When the (0001) surface of Ca-Mg-Cu compound CaMg3Cu3 in #176 (8.4 Å film) is calculated with HSE03 (remark: doubtful), the mean density of states in a window of roughly ±0.2 eV centred on E_F is 0.368 states/eV per atom.